Computed values

180° domain wall parallel to (10-10) in CdSe (wurtzite, P6_3mc), zigzag IDB*, -3% biaxial strain in the c-plane by HSE06 on r2SCAN+rVV10 geometries (remark: not checked against measurements; the cell's two walls may interact; the functionals may have ended in unlike forms of the wall) → domain wall energy density 116.9 mJ/m²